At the rev-vdW-DF2 level, an ordered monolayer of the carboxylic acid C5H10O2 (R-COOH → RCOO* + H*, R = butyl, H* on a surface anion) on bare hexagonal La2O3(0001) (3.74 molecules per nm², 2 per cell) (remark: not checked against measurements; includes a rearrangement of the surface) shows an energy of reaction per attached molecule starting from the unfunctionalised substrate and the gas (negative if downhill) of -2.15 eV and a grafting energy per unit area from the vapour onto the ungrafted surface (negative = favourable) of -8.0 eV/nm².
At the LC-ωPBE-D3(BJ)/SMD//B3LYP-D4 level, Si-F cleavage by OH⁻(aq) in Si(OH)3-F (extra explicit waters: 6, etchant: 1 M, mechanism: associative) (remark: this method missed its lab check; the change with temperature is unreliable) shows a log10 of the reaction rate per bond in 1/s from the Eyring equation at 80 °C with 1 M etchant of 3.5.
According to r²SCAN with semicore states, an O atom (bonded to 3 In and 1 Ga at 1.86 to 2.35 Å) in a-InGaZnO (In:Ga:Zn = 2:1:2) (quenched, defect-free, sample ID 5) (remark: such values missed their lab check; a learned potential made the glass; the sign means little, as η is near 1) has a C_Q (e²qQ/h) of ¹⁷O of -2.19 MHz.
According to PBEsol (partly with r²SCAN force constants) + T-matrix and Boltzmann transport, a substitutional In impurity at the Zn site (In_Zn) in zinc-blende ZnSe (charge state +1, free-carrier scattering neglected, defect concentration 1 × 10²⁰ cm⁻³) (remark: the same calculation in r2SCAN missed its lab check on dopants that give free carriers; the defect's scattering is probably a little low) has a 300 K lattice thermal conductivity with phonon MFPs boundary-limited to 20 nm of 3.55 W/m-K, a 300 K lattice thermal conductivity with phonon MFPs boundary-limited to 100 nm of 6.95 W/m-K and a 300 K lattice thermal conductivity with phonon MFPs boundary-limited to 1000 nm of 12.0 W/m-K.
According to ωB97M-V/SMD//B3LYP-D4, the wet-etch step in which aqueous F⁻ breaks the Nb-N bond of NbO(OH)2-NHNbO(OH)2 (a surface cluster model of surface-oxidized niobium nitride) (microsolvated by 3 extra waters, 1 mol/L etchant, metal binds the entering ligand first) (remark: this method missed its lab check; the change with temperature is unreliable; the metal has fewer neighbors than in many solids, so may react far more easily than its film; the metal may hold too few waters; ωB97M-V's barriers on metals are below measured ones; forms with a further bridge, which can be much lower, were left out) has a free energy of activation ΔG_act (80 °C, max. rise from reactants or any prior minimum) of 24.0 kJ mol⁻¹ and a log10 of the reaction rate per bond in 1/s from the Eyring equation at 80 °C with 1 M etchant of 9.3.
At the r2SCAN meta-GGA level, a substitutional F impurity at the O site (F_O) in cubic Sc2O3 (space group Ia-3) (spin magnetic moments of 1 and 0 μB in charge states 0 and -1, respectively) (remark: one charge would lose its carrier to a band; from an extrapolated curve; such barriers missed their lab check, and real ones can be far lower) shows a Marcus activation energy for electron capture by the defect in charge state 0 of 0.25 eV.
According to r²SCAN-D4/SMD//B3LYP-D4, the aqueous scission of the indium–nitrogen bond in In(OH)2(H2O)-NHIn(OH)2(H2O) (a molecular model for InN) by HF in the presence of H3O⁺ (explicit solvation by 3 extra waters, 1 molar etchant in preassociated form, bond from metal to entering group formed first) (remark: this method missed its lab check; includes the metal's uptake of water; the metal may hold too few waters; forms with a further bridge, which can be much lower, were left out) has a product-complex free energy at 25 °C, referenced to the free reactants of -160.0 kJ mol⁻¹.
According to HSE06 on r²SCAN geometries, an O atom (bonded to 3 Ga; 2.71 Å from the defect) at an O vacancy (charge 0; the missing O was bonded to 3 Ga; nearest metals Ga at 1.7 Å, Ga at 2.2 Å, Ga at 2.2 Å, Ga at 3.4 Å and Ga at 3.5 Å) in amorphous In-Ga oxide (In:Ga = 1:5) (remark: such values missed their lab check; a learned potential made the glass; includes a lasting rearrangement of the glass) has a C_Q (e²qQ/h) of ¹⁷O of 5.62 MHz.
At the rev-vdW-DF2 level, the band of the O-H stretch of weakly hydrogen-bonded OH bonded to Si (the higher in wavenumber of 2 such; one mode per cell) at the reacting site after the step La-O-H* + HfCl4 → La-O-HfCl3* + HCl (earlier: LaCp3 binds at O-H and loses Cp as CpH, then H2O replaces the grafted group's Cp with OH, releasing CpH (twice)) on α-cristobalite SiO2(101) with a single-silanol density of 4.9 nm⁻² (1.6 nm² surface cell) (remark: the product may have lower forms) shows an avg. bond length (stretching bonds) of 0.979 angstrom.
According to PBEsol + SOC + Landauer transport, Ru at the Σ3 (112)[1-10] symmetric tilt grain boundary (coherent twin) in bcc W (substitutional (W replaced), solute loading 8.13 atoms per nm²) (remark: the same calculation in r2SCAN missed its lab check on pure metals' clean boundaries; the solute changed the boundary's structure; the functionals differ widely on the added resistance; may not be converged) has a segregation-induced change in GB specific resistance of 0.16 fΩ m², an areal resistance of 1.35 fΩ m², an average reflection probability R of 51.3 % and an area-normalized Landauer conductance of 0.3804 ×10¹⁵ S/m².
At the LC-ωPBE-D3(BJ)/SMD//B3LYP-D4 level, F⁻-induced rupture of the Si–Si bond in the model SiGe cluster SiF3-Si(SiH3)(GeH3)2 in water (extra explicit waters: 3, etchant: 1 M, mechanism: associative, path: alternative to the lowest found) (remark: this method missed its lab check; rough, as a constrained structure stands in for a saddle) shows a free energy of activation ΔG_act (25 °C, max. rise from reactants or any prior minimum) of 70.6 kJ mol⁻¹.
According to r²SCAN ΔSCF, a Zn atom (neighbours O at 1.96, 2.00 and 2.14 Å; H at 1.63 Å; nearest metal Ga at 2.86 Å; 1.63 Å from the defect) at an O vacancy holding one H (charge +1; as H on metal; the missing O was bonded to 2 Ga and 2 Zn; nearest metals Zn at 1.9 Å, Ga at 1.9 Å, Zn at 2.4 Å, Ga at 2.4 Å and Zn at 3.4 Å) in amorphous Ga-Zn-O with Ga:Zn = 2:1 (remark: not checked against measurements; a learned potential made the glass; without the cell's charged background, about 0.2 eV higher per unit of positive charge) has a Zn 2p binding energy relative to the average for zinc in the defect-free film of 0.52 eV.
According to PBEsol ΔSCF on r²SCAN+rVV10 geometries, a Cl atom (bonded to Si of the surface) of reacted WOCl4 (split into Cl2OW (on Co and Si), Cl (on Si) and Cl (on Co and Si)) on clean Si-Co-Si trilayer-terminated CoSi2(111) (coverage = 0.91/nm2) (remark: its lab check passed, but had no case like this; other products may be lower) has a Cl 2p3/2 BE (vs. EF, one-point calibration to experiment) of 199.07 eV.
According to PBEsol (partly with r²SCAN force constants) + T-matrix, interstitial W in zinc-blende GaAs (space group F-43m) (neutral) (remark: not checked against measurements; from a small supercell, whose images affect the defect strongly; the force constants are rough) has a ν_res, lowest resonant scattering frequency of phonons, sharp or broad, from phase shifts of 1.5 THz.
According to rev-vdW-DF2, Rh(Me-amd)(CO) adsorbed on Si-terminated MnP-type RhSi(011) (axes b < a < c) precovered with 15.2 Si per nm² (1.58 nm² cell, Me-amd: N,N'-dimethylacetamidinate) (remark: the surface itself rearranges; an adsorbed state may be short-lived) has a sum of net atomic Bader charges over the adsorbate of -1.19 e, an adsorbate-induced work function change of -0.73 eV and a highest harmonic wavenumber of the adsorbate of 3069 cm^-1.
At the r2SCAN meta-GGA level, interstitial oxygen close to the interface of SiO2 with the (11-20) face of 4H-SiC (depth 7.4 Å in 4H-SiC (interface 2), coordination 1C+2Si for q = +2, 4Si for q = -2) (remark: one site in one model; a lower electronic state wasn't relaxed; the same calculation in HSE06 missed its lab check) shows an effective correlation energy U for defect charge q = +1 of 0.42 eV.